| compound | space group | theory | calculated E_gap [eV] | experiment |
|---|---|---|---|---|
| dimorphite (tetraarsenic trisulfide) | Pnma, orthorhombic | r2SCAN+rVV10 | 2.12 | - |
| Al2O3 | P63/mmc | hybrid DFT (HSE06) | 6.23 | Al2O3 (α, R-3c): band gap 8.7 eV (single crystal) |
| HfPbBa₂O₆ | Fm-3m, cubic | hybrid DFT (HSE06) | 3.88 | - |
| Mg₃B₂N₄ | Ccce, orthorhombic | hybrid DFT (HSE06) | 3.85 | - |
| scandium oxyorthosilicate | Pnnm, orthorhombic | hybrid DFT (HSE06) | 6.46 | - |
| Ti₁₁Zr₂Hf₂Cs₈GeO₃₅Te | P1, triclinic | hybrid DFT (HSE06) | 3.41 | - |
| BiNaKS₂ | P-1, triclinic | hybrid DFT (HSE06) | 1.89 | - |
| Mg19Cd5Te23 | Amm2 | DD-RSH-CAM with r2SCAN's spin-orbit coupling | 2.84 | - |
| AuPt₂Ti₅C₄ | P-3m1, trigonal | DFT (r2SCAN) | 0.00 | - |
| Ga₂Cu₂Pt₃ | Ibam, orthorhombic | DFT (r2SCAN) | 0.00 | - |
| SiAs4Se8 | F-43m | hybrid DFT (HSE06) | 1.03 | - |
| HfGd₃O₅N | Cmc2₁, orthorhombic | hybrid DFT (HSE06) | 3.13 | - |